r2SCAN meta-GGA run on substitutional Ti on Sc sites at the Al3Sc(111)/TaN(0001) interface (WC-type TaN, N-terminated), most stable site, one solute atom per 0.87 nm², matched at 1:4 surface cells, rotated by 0°, TaN strained by -1.6% and -1.6% (remark: an idealized interface, with no sites tried inside the TaN) finished: shortest Ti–Al interatomic distance involving the solute = 2.84 angstrom, titanium solute atomic volume from Voronoi analysis = 16.5 Å3